| Formula | Theory | Remark | Dissociation energy at 0 K [eV] |
|---|---|---|---|
| gas-phase dissociation Ti(vinyl)(OMe)3⁺ → Ti(vinyl)(OMe)2⁺ (rearranged) + OCH3 | ωB97M-V//ωB97X-D3(BJ) | not checked against measurements | 2.47 |
| the gas-phase dissociation SnF(OH)⁺ → Sn(OH)⁺ + F | ωB97M-V//ωB97X-D3(BJ) | not checked against measurements | 1.77 |
| gas-phase dissociation AsCl2(OEt)⁺ → AsCl(OEt) + Cl⁺ | ωB97M-V//ωB97X-D3(BJ) | not checked against measurements; the ion is at best metastable | 6.53 |
| the gas-phase dissociation SH(NEtMe)⁺ → SH + NEtMe⁺ (rearranged) | ωB97M-V//ωB97X-D3(BJ) | not checked against measurements | 0.04 |